First-principles data

* c-BN, oxygen-on-nitrogen substitution paired with a carbon-on-boron substitution, charge -1, spin 1/2, about Cs symmetry, nucleus: B with 1 O at 1.52 Å, 2 N at 1.57 Å and 1 C at 1.58 Å, 1.58 Å from the atom with the most spin: HSE quadrupole coupling eQVzz/h of ¹¹B -1.66 MHz, field-gradient asymmetry η 0.63, net spin on the atom (in its Voronoi cell) -0.005 electrons, net s spin on the atom (in its PAW sphere) -0.003 electrons, net p spin on the atom (in its PAW sphere) -0.013 electrons